Relaxed structures from a DFT study of Ti on Hf's site near the interface of amorphous HfO2 on amorphous InGaZn4O7

They can include metastable forms and reference structures, such as a clean host or a free molecule. Learned potentials proposed many of the starting structures, and made any amorphous part.

A periodic cell (Ga11Hf39In11O157TiZn44, charge -1, net moment 1 μB), relaxed in r2SCAN:
263
Lattice="11 0 0 0 11 0 0 0 26.5684" pbc="T T T"
O 4.384 8.606 0.118
O 10.937 7.103 0.538
O 2.948 6.462 0.652
In 1.463 2.503 0.853
O 6.761 8.964 0.916
O 9.711 9.483 0.862
Zn 7.336 7.105 1.116
Zn 0.143 10.779 1.06
O 6.172 5.543 1.306
Zn 5.889 1.791 1.439
O 1.873 9.964 1.413
O 1.273 4.47 1.47
Zn 2.871 8.36 1.457
O 5.164 10.975 1.506
In 7.986 10.502 1.587
O 10.848 1.565 2.02
Zn 4.424 6.001 1.974
Zn 3.32 0.053 2.149
Zn 10.16 7.912 2.179
O 7.791 1.442 2.292
O 2.619 1.85 2.479
Zn 5.536 9.138 2.524
O 5.377 3.251 2.564
O 8.89 4.124 2.673
Zn 6.913 4.362 2.702
Ga 9.288 2.359 2.777
O 8.415 7.253 2.778
O 4.235 7.792 2.866
Zn 1.458 5.17 3.22
O 3.442 5.413 3.603
O 0.106 6.515 3.634
O 7.047 9.958 3.577
Zn 0.976 1.838 3.723
In 3.73 3.211 3.754
O 10.261 9.177 3.896
O 3.996 10.568 3.993
In 9.035 5.712 4.125
Zn 5.791 0.243 4.387
O 1.704 3.528 4.436
O 9.954 1.877 4.512
Zn 8.214 8.706 4.479
O 7.08 4.883 4.62
Ga 3.611 7.031 4.615
O 2.191 8.355 4.554
Zn 10.147 10.938 4.723
Ga 0.403 7.958 4.76
O 5.035 2.059 5.031
O 1.272 0.295 5.09
Ga 2.746 10.028 5.164
Zn 6.378 3.361 5.492
O 8.278 7.198 5.673
O 5.061 7.385 5.694
Zn 1.054 4.694 5.922
O 10.056 4.966 5.861
Zn 9.57 3.071 6.111
Zn 6.529 6.142 6.108
O 8.896 10.368 6.096
O 2.401 6.1 6.249
O 6.013 10.844 6.383
Ga 1.186 1.354 6.643
O 0.102 7.933 6.569
O 7.779 2.414 6.732
Zn 5.376 8.979 6.742
Zn 4.685 1.312 6.776
Ga 7.701 0.496 6.929
O 0.469 3.004 6.933
O 5.353 4.5 6.887
O 3.304 9.484 6.877
In 9.474 6.573 7.335
O 2.858 1.125 7.394
Zn 10.219 9.566 7.369
Zn 3.71 5.295 7.488
Zn 2.007 7.673 7.539
O 0.079 0.324 7.706
O 7.637 5.527 7.974
O 6.359 8.34 8.35
In 6.597 3.646 8.425
O 5.231 2.015 8.521
Ga 2.681 10.465 8.461
O 7.715 0.267 8.746
Zn 0.642 3.88 8.731
O 10.685 5.562 8.752
O 3.491 6.904 8.847
O 9.422 8.392 8.754
O 1.461 9.105 8.82
O 2.607 4.152 8.892
Zn 3.323 2.365 9.221
Ga 0.24 0.933 9.449
Zn 4.649 8.356 9.441
Zn 5.775 0.521 9.603
In 6.747 6.45 9.619
O 4.209 10.253 9.594
O 2.048 0.781 9.828
In 7.729 9.334 9.8
O 10.683 2.602 9.855
O 5.345 4.895 10.053
In 10.966 8.94 10.307
Zn 8.284 1.36 10.422
O 7.369 3.118 10.431
O 10.112 10.873 10.391
In 3.288 5.514 10.454
Ga 10.306 5.909 10.493
O 8.447 6.114 10.902
O 6.059 7.998 10.864
O 4.048 2.12 11.068
O 0.578 7.109 11.063
O 6.927 10.979 11.098
Zn 5.564 3.356 11.376
In 3.339 0.001 11.522
O 8.956 8.845 11.516
Zn 8.432 4.256 11.643
Zn 10.784 2.623 11.823
O 10.433 4.555 11.766
O 1.604 9.805 11.932
O 2.296 4.603 12.109
O 3.728 6.883 12.129
Zn 2.08 7.96 12.161
Zn 9.409 10.616 12.242
O 9.085 1.591 12.299
Zn 2.707 2.67 12.431
Zn 8.319 7.359 12.564
Ga 5.183 7.959 12.569
O 4.713 9.749 12.591
Zn 6.384 10.781 12.938
O 1.015 1.85 13.051
Zn 0.613 5.403 13.114
O 5.139 4.012 13.199
O 6.548 7.027 13.442
O 3.715 0.954 13.472
O 8.201 4.095 13.58
Zn 3.51 5.161 13.606
Zn 1.037 10.939 13.676
O 6.524 1.614 13.786
O 1.395 7.136 13.772
Ga 8.262 2.257 13.856
O 9.575 6.629 13.909
O 10.226 9.986 13.875
Zn 6.5 5.078 13.999
Zn 10.747 8.131 14.308
O 7.168 9.585 14.283
O 2.913 3.205 14.45
Zn 4.073 10.28 14.601
Hf 4.796 2.24 14.683
O 0.014 4.171 14.692
O 4.509 8.254 14.745
O 2.141 9.817 14.915
Ti 1.236 2.746 15.056
O 9.239 1.474 15.19
Hf 9.328 5.203 15.347
O 3.119 5.799 15.427
Hf 2.57 7.751 15.407
Hf 8.74 10.333 15.364
Hf 6.522 7.842 15.538
O 7.301 5.892 15.626
O 0.981 1.071 15.654
O 4.763 0.702 16.036
O 5.102 3.783 16.038
O 0.644 7.921 16.142
O 8.469 8.356 16.131
O 8.197 3.742 16.23
O 7.526 0.421 16.581
O 10.283 10.013 16.582
O 1.817 3.369 16.785
Hf 1.314 10.332 16.865
O 5.378 6.565 17.006
O 5.872 9.097 17.023
Hf 3.396 4.665 17.102
O 9.824 6.021 17.121
Hf 8.721 2.048 17.219
O 2.888 8.802 17.186
Hf 6.606 4.713 17.371
Hf 10.112 8.037 17.45
Hf 5.833 0.068 17.677
O 1.973 0.728 18.083
O 10.226 3.512 18.071
Hf 4.463 7.93 18.18
O 10.157 1.018 18.282
O 7.237 2.856 18.333
O 2.974 6.244 18.313
Hf 0.9 2.326 18.48
O 4.883 4.277 18.497
O 0.354 9.399 18.621
O 7.678 5.818 18.737
O 8.766 8.667 18.918
O 7.48 0.288 19.033
O 4.715 9.876 18.979
O 5.074 1.49 19.21
O 2.304 3.806 19.2
Hf 9.558 5.116 19.181
O 0.278 6.849 19.308
Hf 9.347 10.611 19.571
O 5.623 7.421 19.823
Hf 4.176 3.229 20.075
Hf 1.831 5.674 20.081
Hf 7.2 1.993 20.33
Hf 7.653 7.692 20.287
O 8.639 3.648 20.386
Hf 1.06 8.773 20.362
O 0.63 1.999 20.492
O 2.738 7.571 20.622
O 2.383 10.314 20.568
Hf 4.343 10.972 20.565
O 10.944 4.673 20.722
O 8.984 1.133 20.843
O 8.97 6.407 20.933
O 10.867 10.341 21.045
O 5.878 3.418 21.104
O 3.324 1.672 21.191
O 3.557 4.995 21.184
O 8.338 9.518 21.282
O 6.149 0.518 21.435
Hf 10.022 2.749 21.552
Hf 4.68 7.373 21.665
Hf 1.571 0.722 21.84
O 4.696 9.439 21.895
O 10.946 7.984 22.049
O 6.699 7.98 22.152
O 1.391 5.933 22.307
Hf 10.203 5.9 22.474
O 5.732 5.878 22.63
O 7.825 2.527 22.659
Hf 6.585 10.034 22.716
Hf 9.88 9.861 22.846
O 10.826 1.158 22.932
O 1.718 3.242 22.946
Hf 6.526 4.063 22.974
O 1.618 9.724 23.012
Hf 2.938 4.67 23.135
O 10.287 3.944 23.19
O 8.262 5.482 23.438
O 3.558 7.273 23.358
Hf 1.531 7.709 23.451
O 4.609 3.475 23.626
O 8.277 10.884 23.55
O 2.341 0.988 23.792
O 8.829 8.258 23.77
Hf 7.095 7.073 24.093
O 5.719 0.588 24.226
Hf 0.53 2.458 24.488
O 10.945 6.72 24.46
O 6.056 8.887 24.499
Hf 7.743 1.499 24.652
O 10.762 9.675 24.739
Hf 4.052 1.877 24.853
Zn 9.129 4.135 24.89
O 2.444 5.66 24.852
O 7.174 3.573 24.97
Hf 1.83 10.421 25.023
O 9.533 2.091 25.094
O 5.586 6.101 25.242
O 2.129 8.395 25.277
Hf 3.895 7.145 25.472
O 2.388 2.905 25.588
Hf 9.838 8.095 25.641
O 10.974 4.104 25.724
O 3.659 0.019 25.756
O 8.171 7.005 25.905
O 0.798 0.88 26.047
Hf 5.556 10.175 26.067
O 7.293 0.366 26.303
Zn 5.905 4.391 26.273
O 5.11 2.589 26.369
Hf 1.084 5.633 26.406

A periodic cell (Ga11Hf39In11O157TiZn44), relaxed in r2SCAN:
263
Lattice="11 0 0 0 11 0 0 0 26.5684" pbc="T T T"
O 4.383 8.612 0.133
O 10.943 7.11 0.545
O 2.947 6.473 0.656
In 1.461 2.506 0.848
O 6.769 8.966 0.91
O 9.713 9.489 0.87
Zn 7.337 7.105 1.11
Zn 0.153 10.777 1.052
O 6.172 5.544 1.315
Zn 5.896 1.791 1.425
Zn 2.859 8.363 1.447
O 1.28 4.472 1.474
O 1.859 9.96 1.49
O 5.163 10.976 1.518
In 7.986 10.509 1.579
O 10.852 1.566 2.028
Zn 4.421 6.013 1.966
Zn 3.322 0.057 2.155
Zn 10.162 7.92 2.175
O 7.795 1.438 2.31
O 2.62 1.857 2.479
Zn 5.537 9.14 2.501
O 5.395 3.237 2.582
O 8.895 4.121 2.686
Zn 6.919 4.364 2.701
Ga 9.294 2.356 2.78
O 8.42 7.252 2.783
O 4.239 7.8 2.873
Zn 1.466 5.172 3.22
O 3.448 5.42 3.611
O 0.111 6.508 3.65
O 7.046 9.953 3.577
Zn 0.982 1.838 3.72
In 3.732 3.212 3.741
O 10.258 9.173 3.908
O 3.991 10.581 4.008
In 9.04 5.71 4.127
Zn 5.79 0.236 4.38
O 1.715 3.525 4.446
O 9.958 1.876 4.52
Zn 8.209 8.689 4.456
O 7.084 4.882 4.629
Ga 3.627 7.048 4.599
O 2.193 8.351 4.578
Zn 10.142 10.937 4.723
Ga 0.403 7.955 4.766
O 5.029 2.061 5.036
O 1.27 0.297 5.096
Ga 2.742 10.031 5.169
Zn 6.367 3.362 5.482
O 8.274 7.198 5.676
O 5.052 7.382 5.715
Zn 1.048 4.691 5.925
O 10.048 4.963 5.868
Zn 9.564 3.069 6.11
Zn 6.527 6.143 6.106
O 8.897 10.387 6.106
O 2.38 6.092 6.276
O 6.013 10.847 6.382
Ga 1.181 1.354 6.646
O 0.09 7.935 6.573
O 7.77 2.422 6.736
Zn 4.678 1.304 6.772
Zn 5.372 8.985 6.751
Ga 7.695 0.503 6.937
O 0.462 3.001 6.935
O 5.348 4.502 6.885
O 3.309 9.498 6.882
In 9.467 6.575 7.336
O 2.853 1.135 7.399
Zn 10.209 9.569 7.373
Zn 3.709 5.302 7.488
Zn 1.997 7.665 7.546
O 0.086 0.318 7.71
O 7.623 5.531 7.979
In 6.58 3.655 8.426
O 6.354 8.346 8.357
O 5.232 2.016 8.511
Ga 2.674 10.465 8.463
O 7.707 0.272 8.75
Zn 0.64 3.881 8.734
O 10.672 5.558 8.746
O 9.411 8.39 8.753
O 1.458 9.101 8.815
O 2.605 4.153 8.894
O 3.499 6.905 8.852
Zn 3.319 2.364 9.217
Ga 0.235 0.932 9.452
Zn 4.645 8.361 9.461
Zn 5.761 0.535 9.617
In 6.744 6.459 9.625
O 4.203 10.256 9.591
O 2.043 0.78 9.827
O 10.68 2.601 9.847
In 7.725 9.341 9.807
O 5.348 4.895 10.039
In 10.967 8.942 10.312
Zn 8.277 1.357 10.426
O 7.366 3.119 10.414
O 10.103 10.869 10.383
In 3.291 5.516 10.455
Ga 10.3 5.91 10.488
O 8.442 6.112 10.894
O 6.061 7.998 10.871
O 0.577 7.106 11.046
O 4.059 2.113 11.053
O 6.917 10.978 11.095
Zn 5.566 3.355 11.375
O 8.954 8.843 11.51
In 3.325 10.996 11.525
Zn 8.43 4.255 11.639
Zn 10.78 2.624 11.82
O 10.432 4.553 11.753
O 1.591 9.795 11.912
O 2.301 4.596 12.095
O 3.725 6.891 12.103
Zn 2.076 7.957 12.161
Zn 9.414 10.615 12.244
O 9.079 1.59 12.288
Zn 2.712 2.662 12.423
Zn 8.317 7.362 12.568
Ga 5.175 7.957 12.59
O 4.709 9.748 12.577
Zn 6.377 10.778 12.941
O 1.018 1.84 13.024
Zn 0.602 5.398 13.114
O 5.135 4.014 13.184
O 6.55 7.016 13.435
O 3.711 0.952 13.457
O 8.193 4.088 13.564
Zn 3.499 5.144 13.61
Zn 1.028 10.944 13.688
O 6.519 1.614 13.772
O 1.397 7.122 13.762
Ga 8.259 2.253 13.854
O 9.581 6.62 13.896
O 10.226 9.975 13.868
Zn 6.496 5.07 14.001
Zn 10.749 8.123 14.31
O 7.174 9.577 14.268
O 2.91 3.2 14.435
Zn 4.068 10.276 14.597
Hf 4.794 2.235 14.68
O 0.009 4.161 14.677
O 4.513 8.241 14.713
O 2.141 9.802 14.899
Ti 1.237 2.744 15.055
O 9.241 1.462 15.178
Hf 9.328 5.199 15.346
O 3.117 5.79 15.422
Hf 2.571 7.742 15.403
Hf 8.742 10.323 15.362
Hf 6.525 7.835 15.536
O 0.991 1.058 15.627
O 7.304 5.885 15.62
O 4.759 0.693 16.022
O 5.099 3.779 16.025
O 0.648 7.904 16.135
O 8.471 8.348 16.128
O 8.197 3.731 16.213
O 7.525 0.415 16.572
O 10.293 10.003 16.572
O 1.812 3.362 16.774
Hf 1.322 10.327 16.86
O 5.378 6.565 16.996
O 5.868 9.095 17.01
Hf 3.392 4.662 17.106
O 9.826 6.016 17.115
Hf 8.721 2.042 17.212
O 2.897 8.802 17.171
Hf 6.607 4.707 17.366
Hf 10.121 8.031 17.451
Hf 5.832 0.066 17.671
O 1.969 0.733 18.07
O 10.222 3.508 18.065
Hf 4.465 7.928 18.177
O 10.156 1.012 18.274
O 7.238 2.852 18.323
O 2.974 6.247 18.306
Hf 0.894 2.326 18.482
O 4.883 4.273 18.488
O 0.368 9.393 18.612
O 7.677 5.81 18.726
O 8.772 8.666 18.916
O 7.478 0.286 19.025
O 4.717 9.875 18.973
O 5.076 1.49 19.204
O 2.304 3.812 19.185
Hf 9.554 5.113 19.177
O 0.273 6.846 19.302
Hf 9.344 10.612 19.568
O 5.626 7.421 19.822
Hf 4.174 3.231 20.073
Hf 1.829 5.676 20.078
Hf 7.196 1.992 20.321
Hf 7.654 7.698 20.289
O 8.635 3.645 20.381
Hf 1.061 8.776 20.361
O 0.624 2.002 20.491
O 2.737 7.571 20.616
O 2.382 10.317 20.559
Hf 4.343 10.973 20.558
O 10.939 4.674 20.724
O 8.978 1.131 20.841
O 8.966 6.405 20.929
O 10.863 10.342 21.04
O 5.878 3.418 21.101
O 3.32 1.674 21.181
O 3.554 4.993 21.18
O 8.335 9.518 21.282
O 6.147 0.52 21.434
Hf 10.013 2.749 21.554
Hf 4.679 7.376 21.663
Hf 1.569 0.725 21.831
O 4.694 9.441 21.891
O 10.941 7.984 22.051
O 6.697 7.982 22.155
O 1.39 5.937 22.306
Hf 10.202 5.899 22.467
O 5.727 5.879 22.637
O 7.83 2.528 22.662
Hf 6.579 10.037 22.716
Hf 9.877 9.863 22.843
O 10.828 1.157 22.933
O 1.719 3.251 22.948
Hf 6.526 4.064 22.969
O 1.613 9.725 23
Hf 2.942 4.677 23.134
O 10.287 3.943 23.193
O 8.261 5.484 23.435
O 3.555 7.277 23.355
Hf 1.527 7.711 23.45
O 4.609 3.477 23.627
O 8.272 10.882 23.554
O 2.35 0.993 23.781
O 8.826 8.26 23.775
Hf 7.095 7.073 24.093
O 5.713 0.589 24.232
Hf 0.527 2.468 24.484
O 10.949 6.721 24.468
O 6.042 8.886 24.503
Hf 7.745 1.504 24.648
O 10.763 9.676 24.736
Hf 4.05 1.882 24.853
Zn 9.125 4.14 24.891
O 2.449 5.669 24.858
O 7.17 3.575 24.969
Hf 1.827 10.43 25
O 9.534 2.093 25.098
O 5.586 6.11 25.252
O 2.136 8.41 25.275
Hf 3.897 7.158 25.469
O 2.383 2.909 25.586
Hf 9.84 8.094 25.638
O 10.971 4.107 25.732
O 3.65 0.023 25.764
O 8.176 7 25.907
O 0.803 0.877 26.051
Hf 5.549 10.181 26.062
O 7.277 0.386 26.314
Zn 5.9 4.398 26.267
O 5.098 2.601 26.378
Hf 1.084 5.636 26.404

A periodic cell (Ga11Hf39In11O157TiZn44), relaxed in HSE06:
263
Lattice="11 0 0 0 11 0 0 0 26.5684" pbc="T T T"
O 4.401 8.623 0.089
O 10.95 7.118 0.541
O 2.955 6.489 0.627
In 1.47 2.525 0.845
O 6.785 8.978 0.886
O 9.721 9.501 0.88
Zn 0.161 10.798 1.043
Zn 7.342 7.107 1.096
O 6.168 5.548 1.308
Zn 5.894 1.804 1.415
Zn 2.862 8.391 1.368
O 1.302 4.49 1.459
O 1.867 9.982 1.478
In 7.991 10.52 1.549
O 5.158 10.988 1.49
Zn 4.409 6.018 1.934
O 10.865 1.595 2.015
Zn 3.322 0.081 2.162
Zn 10.172 7.918 2.184
O 7.814 1.44 2.272
O 2.619 1.881 2.477
Zn 5.553 9.183 2.46
O 5.379 3.239 2.584
O 8.881 4.12 2.7
Zn 6.901 4.373 2.707
Ga 9.298 2.362 2.763
O 8.428 7.24 2.781
O 4.254 7.837 2.808
Zn 1.473 5.184 3.215
O 3.454 5.464 3.618
O 7.056 9.963 3.56
Zn 0.982 1.858 3.724
In 3.729 3.227 3.743
O 0.108 6.502 3.67
O 10.274 9.161 3.927
O 3.985 10.573 4.005
In 9.027 5.701 4.134
Zn 5.779 0.22 4.4
O 1.725 3.546 4.439
Zn 8.21 8.659 4.41
O 9.958 1.872 4.497
Ga 3.697 7.135 4.498
O 7.066 4.88 4.629
O 2.207 8.339 4.621
Zn 10.14 10.934 4.724
Ga 0.411 7.937 4.79
O 5.001 2.082 5.046
O 1.28 0.31 5.106
Ga 2.742 10.04 5.183
Zn 6.349 3.371 5.515
O 8.261 7.189 5.674
O 5.054 7.413 5.685
Zn 1.007 4.658 5.943
O 10.009 4.946 5.867
Zn 9.547 3.047 6.101
Zn 6.508 6.148 6.096
O 8.904 10.432 6.122
O 2.275 6.026 6.421
O 6.017 10.861 6.383
O 0.046 7.924 6.58
Ga 1.18 1.336 6.671
O 7.756 2.424 6.748
Zn 4.662 1.304 6.78
Zn 5.355 8.994 6.781
O 0.431 2.968 6.946
O 5.349 4.523 6.916
O 3.344 9.569 6.884
Ga 7.684 0.515 6.953
In 9.444 6.555 7.334
O 2.845 1.155 7.432
Zn 10.169 9.559 7.37
Zn 3.681 5.271 7.522
Zn 1.91 7.557 7.638
O 0.13 0.267 7.739
O 7.621 5.527 8.014
In 6.567 3.663 8.449
O 6.338 8.341 8.381
O 5.243 2.017 8.517
Ga 2.67 10.445 8.475
Zn 0.636 3.875 8.746
O 7.704 0.254 8.759
O 10.662 5.558 8.751
O 9.39 8.382 8.758
O 1.478 9.056 8.838
O 3.503 6.877 8.908
O 2.599 4.128 8.954
Zn 3.318 2.337 9.234
Ga 0.252 0.909 9.469
Zn 4.635 8.345 9.497
Zn 5.753 0.518 9.613
In 6.742 6.45 9.645
O 4.199 10.243 9.609
O 2.05 0.743 9.845
In 7.711 9.33 9.817
O 10.702 2.575 9.858
O 5.362 4.884 10.064
In 10.945 8.927 10.29
Zn 8.264 1.347 10.437
O 7.364 3.111 10.42
O 10.12 10.847 10.393
In 3.315 5.489 10.487
Ga 10.287 5.907 10.492
O 8.437 6.098 10.905
O 6.069 7.978 10.886
O 4.059 2.087 11.068
O 0.539 7.118 11.055
O 6.916 10.966 11.095
Zn 5.564 3.329 11.391
O 8.939 8.834 11.503
In 3.332 10.978 11.54
Zn 8.438 4.244 11.643
O 10.438 4.546 11.746
Zn 10.78 2.612 11.831
O 1.607 9.8 11.938
O 2.315 4.594 12.12
O 3.721 6.899 12.101
Zn 2.058 7.948 12.158
Zn 9.415 10.595 12.243
O 9.079 1.579 12.293
Zn 2.721 2.655 12.444
Zn 8.315 7.353 12.575
Ga 5.17 7.949 12.6
O 4.713 9.738 12.587
Zn 6.369 10.777 12.944
O 1.024 1.846 13.046
Zn 0.594 5.389 13.126
O 5.138 4.006 13.201
O 3.729 0.945 13.466
O 6.543 7.017 13.451
O 8.196 4.078 13.57
Zn 3.499 5.127 13.638
Zn 1.029 10.934 13.69
O 6.521 1.612 13.775
O 1.396 7.122 13.771
Ga 8.258 2.246 13.854
O 9.582 6.609 13.908
O 10.219 9.972 13.875
Zn 6.508 5.065 14.01
Zn 10.746 8.117 14.322
O 7.18 9.581 14.277
O 2.914 3.181 14.462
Zn 4.066 10.274 14.616
Hf 4.799 2.231 14.689
O 0.009 4.149 14.691
O 4.508 8.238 14.727
O 2.14 9.807 14.923
Ti 1.236 2.736 15.059
O 9.226 1.463 15.185
Hf 9.331 5.197 15.364
O 3.112 5.792 15.439
Hf 2.566 7.742 15.41
Hf 8.742 10.325 15.372
Hf 6.529 7.837 15.54
O 0.979 1.072 15.64
O 7.313 5.887 15.629
O 4.77 0.696 16.032
O 5.101 3.783 16.033
O 0.647 7.91 16.144
O 8.478 8.35 16.129
O 8.194 3.738 16.225
O 7.532 0.416 16.586
O 10.294 10.003 16.574
O 1.799 3.362 16.77
Hf 1.318 10.33 16.868
O 5.393 6.57 17
O 5.871 9.098 17.011
Hf 3.387 4.651 17.111
O 9.833 6.021 17.133
Hf 8.72 2.047 17.217
O 2.896 8.795 17.179
Hf 6.603 4.711 17.369
Hf 10.12 8.041 17.453
Hf 5.841 0.066 17.677
O 1.968 0.737 18.07
O 10.219 3.505 18.062
Hf 4.474 7.933 18.172
O 10.155 1.017 18.275
O 7.242 2.857 18.328
O 2.985 6.243 18.306
Hf 0.894 2.327 18.474
O 4.882 4.269 18.487
O 0.358 9.406 18.615
O 7.676 5.815 18.736
O 8.774 8.672 18.916
O 7.484 0.291 19.031
O 4.725 9.875 18.972
O 5.08 1.486 19.207
O 2.315 3.812 19.166
Hf 9.542 5.099 19.182
O 0.311 6.881 19.325
Hf 9.35 10.616 19.57
O 5.634 7.431 19.82
Hf 4.176 3.226 20.069
Hf 1.848 5.685 20.064
Hf 7.199 1.99 20.324
Hf 7.662 7.692 20.278
O 8.641 3.643 20.383
Hf 1.065 8.769 20.354
O 0.631 2.005 20.487
O 2.752 7.572 20.614
O 2.392 10.31 20.566
Hf 4.348 10.973 20.556
O 10.946 4.68 20.709
O 8.986 1.135 20.838
O 8.985 6.408 20.913
O 10.871 10.338 21.038
O 5.879 3.418 21.094
O 3.323 1.669 21.173
O 3.548 4.978 21.171
O 8.346 9.519 21.28
O 6.149 0.52 21.428
Hf 10.023 2.744 21.548
Hf 4.691 7.394 21.657
Hf 1.573 0.721 21.822
O 4.713 9.445 21.889
O 6.713 7.981 22.142
O 10.95 7.989 22.054
O 1.395 5.946 22.299
Hf 10.219 5.898 22.446
O 5.727 5.89 22.63
O 7.823 2.53 22.652
Hf 6.602 10.036 22.7
Hf 9.889 9.862 22.841
O 10.839 1.169 22.923
O 1.726 3.265 22.959
Hf 6.528 4.075 22.954
O 1.607 9.734 23.002
Hf 2.946 4.688 23.123
O 10.293 3.95 23.176
O 3.556 7.284 23.342
O 8.268 5.496 23.413
Hf 1.528 7.715 23.449
O 8.285 10.888 23.544
O 4.612 3.492 23.621
O 2.352 1.002 23.771
O 8.835 8.274 23.778
Hf 7.112 7.081 24.084
O 5.727 0.602 24.225
Hf 0.536 2.474 24.48
O 10.957 6.73 24.466
O 6.063 8.898 24.478
Hf 7.751 1.513 24.626
O 10.773 9.678 24.738
Hf 4.053 1.893 24.843
O 2.454 5.685 24.843
O 7.177 3.584 24.946
Zn 9.134 4.144 24.87
Hf 1.834 10.442 24.988
O 9.537 2.11 25.081
O 5.598 6.126 25.239
O 2.146 8.421 25.264
Hf 3.908 7.165 25.44
O 2.391 2.909 25.591
Hf 9.85 8.101 25.637
O 3.662 0.032 25.734
O 10.984 4.115 25.722
O 8.191 7 25.897
O 0.813 0.891 26.04
Hf 5.563 10.196 26.034
Zn 5.911 4.408 26.246
O 7.289 0.391 26.291
O 5.108 2.611 26.361
Hf 1.089 5.646 26.387
